[r²SCAN] AlZr3 (Pm-3m), Zr_Al defect: relaxation volume V_rel calculated with a supercell of 216 lattice sites = 11.9 Å³, nearest defect atom–Zr distance = 3.15 angstrom
[r²SCAN] amorphous In2O3, In atom (bonded to 5 O at 2.07 to 2.32 Å) (the lower in coupling of 2 such), defect-free quenched configuration #2 (remark: such values missed their lab check, which had only other elements; a learned potential made the glass): C_Q(¹¹⁵In) = -223 MHz, quadrupole asymmetry parameter η = 0.68